Simulation summary

LDA predicts that TiMoN2 (P-3m1) (+1.5% biaxial strain in the (0001) plane) (remark: doubtful) has a mean density of states in a window of roughly ±0.2 eV centred on E_F of 0.300 states/eV per atom.